DFT results

TiO2 in the rutile structure with Ge occupying 5 of the Ti sites in 8 formula units, one quasi-random cell, stress-free by DFT (LDA) (remark: not checked against measurements) → energy with respect to 0.375 rutile TiO2 + 0.625 rutile GeO2 71.3 meV per formula unit